tetragonal ordered ZnGe₀.₅Si₀.₅P₂ (I4̄, no. 82); r²SCAN; r2SCAN full-QHA average linear CTE at 300 K: 5.9 ppm/°C; percentage of the positive CTE contribution offset by negative-Grüneisen modes at 300 K (r2SCAN): 3 %
tetragonal Cd2 Ge1 Te4 (I4̄, no. 82); r2SCAN+rVV10; maximum directional lattice thermal conductivity at 300 K from the Boltzmann transport equation with r2SCAN: 3.15 W m-1 K-1
tetragonal Ag2 Hg1 Se4 Si1 (I4̄2m, no. 121); r2SCAN+rVV10; volume per atom: 25 Å³/atom
orthorhombic Cu2 Mn1 Te3 (Fdd2, no. 43); r²SCAN; net spin moment: 0.6 μ_B/atom